An ordered monolayer of the phosphonic acid C18H39O3P (R-PO(OH)2 → RPO3* + H2, R = octadecyl) on clean aluminum (111) surface (molecular coverage 4.84 nm⁻², 1 per periodic cell) was studied in rev-vdW-DF2 (remark: not checked against measurements), where its work function of the uncoated surface equals 4.32 eV.